First-principles data

Compound; Symmetry; Method; Site moments (Pd) [μB]
NiPd2; Immm; r²SCAN; 0.28